URh₂Ge₂ [I4/mmm], +2.4% strain along [100], no Poisson relaxation
functional: DFT-r2SCAN
magnetic moment: 0.04 μB/atom